Computed values

α-cristobalite SiO2(101) terminated by 4.9 non-geminal single silanol groups per nm², reaction O-Co(C5H5)* + H2O2 → O-Co(OOH)* + CpH (co-reactant's ligand exchange; following O-H* + CoCp2 → O-Co(C5H5)* + CpH; the grafted Co is bonded to one O and one OH of the surface), cell cross-section 1.63 nm² parallel to the surface by r²SCAN+rVV10 (remark: this method missed its lab check on barriers; a lower path may exist; a spin crossing wasn't calculated; the reference surface isn't in its lowest form; the reference surface relaxed to a lower form; the surface rearranged as it relaxed) => activation barrier relative to the adsorbed state 0.89 eV, transition-state energy relative to the separated reactants -0.10 eV, Ea,rev (from adsorbed products) 0.64 eV, overall barrier height, largest energy difference between any state and a later, higher one, counting desorption 1.34 eV